Calculated properties

Bi$_7$SbO$_{12}$ [P1] / PBEsol / V/N: 17.5 Å³ per atom
LaTaAsO [P4/nmm] / PBEsol / V/N: 18.8 Å³ per atom